Q: What does PBEsol give for CdPb₄SSe₄ in #87?
A: The calculated band gap is 0.65 eV.

Task: estimate the HSE06+D3 result for WMo₂S₂Se₄ in #8 ((001) biaxial strain, ε = -1.2%).
Answer: calculated band gap 1.53 eV

Q: What does vdW-DF2 give for Nb₃V in #63?
A: The calculated band gap is 0.00 eV.

Task: estimate the PBEsol result for NbNi₈ in #139 ((100) biaxial strain, ε = +1.5%).
Answer: lattice constant c 3.595 Å, density 9.248 g/cm³, mean distance to the nearest neighbour 2.442 Å, shortest distance from Nb to its first shell of neighbours 2.490 Å, longest distance from Nb to its first shell of neighbours 2.553 Å and strain normal to the (100) plane -1.104 %

Task: estimate the r2SCAN result for Ti₂Pt₃Ni₃ in #47 (ε = +1% along [010], all other strain components zero).
Answer: mean distance to the nearest neighbour 2.621 Å, shortest distance from Pt to its first shell of neighbours 2.603 Å and longest distance from Pt to its first shell of neighbours 2.740 Å

Task: estimate the r²SCAN+D4 result for C₈H₁₀N₁₄O₄ in #2 ((001) biaxial strain, ε = -1%).
Answer: hole mass (harmonic mean over directions) 1.750 m_e

Q: What does MS2 give for Li₃AsSe₄ in #215 (remark: doubtful: it includes the strain energy of another functional's geometry)?
A: The formation energy is -0.74 eV/atom.

Q: What does r2SCAN give for BaNi₂HfO₆ in #167?
A: The magnetic moment is 0.20 μB/atom.

Q: What does MACE-MPA-0+D3(BJ) (machine-learned potential) give for GaAlS3 in Cmc21?
A: The formation energy is -0.98 eV/atom.

Q: What does r²SCAN+D3(BJ) give for W₂SeTe₃ in #6?
A: The volume is 25.3 Å³/atom.

Q: What does r²SCAN-L give for Li₄OBr₂ in #139 (remark: doubtful: the cell isn't fully relaxed)?
A: The volume is 14.8 Å³/atom.

Task: estimate the r2SCAN result for CdHg₄Se₅ in #82 (under biaxial strain of -4.5% in the (001) plane, other dimensions fixed).
Answer: energy relative to the unstrained cell 44.83 meV/atom and mean in-plane stress, positive in tension -5.895 GPa